Simulation summary

Within HSE06-D3(BJ)//r2SCAN+rVV10, the reaction Si-H* + Cu(hfac)(vtms) → Si-Cu(vtms)* + Hhfac (ligand exchange on a hydrogen-ended surface; vtms = vinyltrimethylsilane) on hydrogen-passivated Si(100)-2×1 surface with one H bonded to each dimer Si atom (1.18 nm² cell) (remark: not checked against measurements) is found to have an overall barrier (largest rise from any state to a later one, desorption included) of 1.31 eV.
The etch step (*O)2SiF2 + HF(g) + NH3(g) → (*O)SiF3 + *OH + NH3(g) (HF breaking the Si-O back bond, with NH3 as the proton's relay) on hydroxylated α-quartz SiO$_2$(0001) with 9.7 geminal silanols per nm² (1.44 nm² cell) was studied in RPBE//r2SCAN+rVV10 (remark: r2SCAN+rVV10 missed its lab check on barriers; a barrierless path may exist; a better way to the gas may need less; a higher saddle may lie on the way; the saddle covers only a later part of the step), where its overall barrier (largest rise from any state to a later one, desorption included) equals 1.71 eV.